## interstitial H near the Al$_2$O$_3$/As-terminated GaAs(001) interface, 3.5 Å into the amorphous Al2O3 from interface 2, the lower As-terminated (001) face of GaAs against Al2O3, bonded to 1 O at charge +1, bonded to 1 Al at charge -1
TASK results
remark: one site in one model; one charge is only metastable; the same calculation in HSE06 missed its lab check
(+1/-1) charge transition level above the VBM of GaAs: -0.54 eV